First-principles data

| Compound | Symmetry | Case | Theory | Calculated energy gap [eV] |
|---|---|---|---|---|
| hexagonal SbCl5 (antimony pentachloride) | P63/mmc, #194 | pressure: 0.5 GPa | DD-RSH-CAM | 4.8 |